YNi2P2 (space group I4/mmm)
functional: r2SCAN meta-GGA
bulk modulus B: 156 GPa

Ag₂N₉Ti₈ (space group P3̄m1)
functional: r2SCAN meta-GGA
bulk modulus B: 223 GPa

Sc4Pt7Si2 (space group Pbam)
functional: r2SCAN meta-GGA
bulk modulus B: 178 GPa

Ba₄H₆Lu₃NaO₆ (space group R3̄)
functional: r2SCAN meta-GGA
bulk modulus B: 67 GPa